Computed values

Al4CoCu2 [R-3m] was studied in SevenNet-0 (machine-learned potential), where its lowest optical phonon at the zone centre (negative if imaginary) equals 63.82 cm⁻¹.
Within PBEsol, PdNi3 [C2/m] is found to have a lowest optical phonon at the zone centre (negative if imaginary) of 138.4 cm⁻¹.